First-principles data

At the DFT-LDA level, ordered KC2N2I0.5Br0.5 in #12 (remark: doubtful: it includes the strain energy of another functional's geometry) shows an energy relative to the composition-weighted average of KC2N2I and KC2N2Br in their C2/m forms of 0.678 meV per atom.